Computed values

Compound; System; Functional; Remark; Bonded F–W distance [Å]; Length of the F-Al bond to the substrate [Å]; Height above the topmost non-hydrogen atom of the adsorbate-free surface [Å]
bare (111)-oriented aluminum surface; "F atom (in F4W; bonded to W, and to Al of the surface; one of 3 alike) of the adsorbed product of the step WF5* → WF4* + F* (earlier: WF6 dissociates at its bond to F), adsorbed at a surface density of 0.91 × 10¹⁴ per cm²"; r²SCAN+rVV10; "not fully relaxed in its magnetic state; may be in another magnetic state; the product may have lower forms"; 2.03; 1.89; 2.1